First-principles data

Crystal  Symmetry  System  Functional  Ionization energy [eV]
Al2MgGeN4  I-42m, #121  (1 0 2) surface  r2SCAN  5.13